Computed values

At the rev-vdW-DF2 level, a Mg-for-vanadium substitution (Mg$_{\mathrm{V}}$) in Cu3Au-type VIr$_3$ (1 in 8) shows a D(E) averaged from about 0.4 eV below to about 0.4 eV above E$_F$ of 0.651 states/eV per atom.
At the PBEsol level, a S-for-As substitution (SAs) (site 3 of 4) in monoclinic Al$_4$As$_3$Sb (Cm) (1 in 12) shows a substitution energy E$_{sub}$ of 0.1 eV.
According to MACE-MPA-0 (machine-learned potential), neutral B on the Ga site (BGa) (site 1 of 2) in trigonal GaBP$_2$ (P3m1) (32-atom cell, from the pure elements) has a defect formation energy of -0.1 eV.
According to HISS, orthorhombic Na$_2$PdSe$_2$ (Cmc2$_1$) has a computed smallest direct gap of 2.618 eV.
According to LDA, monoclinic NbMn$_2$S$_6$ (C2/m) has a magnetization M of 0.6 μB/atom.
According to r²SCAN+rVV10, orthorhombic CaZnSO (Pmm2) (remark: doubtful) has a hole effective mass (harmonic mean over directions) of 0.614 m_e.
According to r²SCAN+SOC, tetragonal SrPtZn (P4/nmm) has a D(E) averaged from about 0.4 eV below to about 0.4 eV above E$_F$ of 0.336 states/eV per atom.
At the MS2 level, monoclinic Sn$_3$Si$_2$C (Cm) shows a D(E) averaged from about 0.4 eV below to about 0.4 eV above E$_F$ of 0.404 states/eV per atom.
According to HISS, monoclinic Pt$_2$Ni$_2$Cu$_5$Al (100) (C2) (6.3 Å film) has a work function of 4.9 eV.
At the r2SCAN level, tetragonal Mg$_2$Pd (I4/mcm) shows a lattice parameter a of 6.318 angstrom, a unit-cell parameter c of 5.652 angstrom, a crystal density of 4.564 g/cc, a nearest-neighbor distance averaged over all atoms of 2.720 angstrom and a shortest interatomic contact of 2.720 angstrom.
At the LDA level, a (001) film of VCuAl (about 8 Å thick, with Au for the outermost Cu) shows a D(E) averaged from about 0.2 eV below to about 0.2 eV above E$_F$ of 0.718 states/eV per atom.
At the r2SCAN level, a Zn-for-In substitution (ZnIn) in monoclinic Na$_5$InS$_4$ (P2$_1$/m) (1 in 4) shows a lattice parameter a of 6.669 angstrom, a unit-cell parameter b of 8.781 angstrom, a unit-cell parameter c of 7.805 angstrom, a mean distance between the dopant and its 4 nearest neighbours of 2.379 angstrom and a per-atom volume change ΔV/V$_0$ of -1.525 %.